Within harmonic transition-state theory on rev-vdW-DF2, the reaction N2H4* → NH2NH* + H* on Ru(0001) precovered with 1.3 (EtCp) per nm² (1.59 nm² cell) (remark: this method missed its lab check on clean surfaces' barriers; any barrier to entering the layer is left out) is found to have a log₁₀ of the reaction probability per gas-surface collision at 300 °C, without blocking by the layer of 0.0.